Simulation summary

Task: estimate the DFT-PBEsol result for Mg3La4Ge (P4/mmm).
Answer: density of states within about 0.4 eV of the Fermi level 0.948 states/eV per atom

Task: estimate the DFT-r2SCAN result for a neutral Zn monovacancy (VZn) (site 4 of 5) in Y2NiZn7 (P-4m2) (30-atom supercell).
Answer: density of states within about 0.4 eV of the Fermi level 0.561 states/eV per atom

Q: What does optB88-vdW give for YNiZn11 (P-1)?
A: The density of states within about 0.4 eV of the Fermi level is 0.366 states/eV per atom.

Task: estimate the DFT-PBEsol result for Zn4P2Sb3As3 (P1).
Answer: density of states within about 0.4 eV of the Fermi level 0.161 states/eV per atom and energy of mixing from Zn2PSb3 and Zn2PAs3 in the Cmc21 structure -4.411 meV/atom

Task: estimate the r2SCAN+rVV10 result for Ti at the Ta position (TiTa) (site 1 of 4) in Ta8Nb2C5 (P-1) (1 of 16 replaced).
Answer: density of states within about 0.4 eV of the Fermi level 0.277 states/eV per atom

Task: estimate the DFT-HSE06 result for MoNi8 (I4/mmm).
Answer: density of states within about 0.4 eV of the Fermi level 0.696 states/eV per atom

Task: estimate the DFT-r2SCAN result for Pd2Pt3Te (C2/m) (remark: doubtful: the average over energy may be far from the value at the Fermi level itself, and can even change the other way).
Answer: density of states within about 0.4 eV of the Fermi level 0.688 states/eV per atom

Q: What does rev-vdW-DF2 give for CrSb3Se8 (R-3m)?
A: The density of states within about 0.4 eV of the Fermi level is 0.363 states/eV per atom, the spin polarisation near the Fermi level is 0.77 % and the largest spin moment on one atom is 2.373 μB.

Q: What does BLYP give for Hg at the Ga position (HgGa) in ScCu9Ga2 (C2/m) (1 of 6 replaced)?
A: The density of states within about 0.4 eV of the Fermi level is 0.460 states/eV per atom.

Task: estimate the DFT-PBEsol result for Rb substituting for Ba in BaTi2HfO6 (Pmn21) (1 in 4).
Answer: density of states within about 0.4 eV of the Fermi level 0.424 states/eV per atom, spin polarisation near the Fermi level 71.47 %, net spin moment of the cell 7 μB and largest spin moment on one atom 0.635 μB

Task: estimate the mTASK result for a neutral Ba monovacancy (VBa) (8-fold site) in Ba4Mg5La (P4/mmm) (40-atom supercell).
Answer: density of states within about 0.4 eV of the Fermi level 0.856 states/eV per atom

Q: What does DFT (LDA) give for a neutral native Sc interstitial (Sc_i) in MgY3Sc3Se8 (R-3m) (30-atom supercell)?
A: The density of states within about 0.4 eV of the Fermi level is 0.478 states/eV per atom.

Task: estimate the DFT-PBEsol result for SrCo2Al9 (P6/mmm).
Answer: density of states within about 0.4 eV of the Fermi level 0.213 states/eV per atom

Q: What does r2SCAN+SOC give for Ba7LaBi2Se4 (P1) (middle pair)?
A: The density of states within about 0.4 eV of the Fermi level is 0.692 states/eV per atom.

Q: What does DFT (LDA) give for Se at the B position (SeB) (site 3 of 3) in hP12-tungsten diboride (P6_3/mmc) (1 of 32 replaced)?
A: The density of states within about 0.4 eV of the Fermi level is 0.274 states/eV per atom.

Q: What does DFT (LDA) give for neutral interstitial H (H_i) in hexagonal close-packed magnesium (36-atom supercell)?
A: The density of states within about 0.4 eV of the Fermi level is 0.333 states/eV per atom.